## p(2×2)-O/Ir(111) (0.25 ML, fcc hollow), intact adsorbed AlMeCl2, areal coverage of 0.98 per square nanometer
r²SCAN on r²SCAN+rVV10 geometries results
remark: at best metastable, as a reacted form is lower
work function after adsorption: 5.90 eV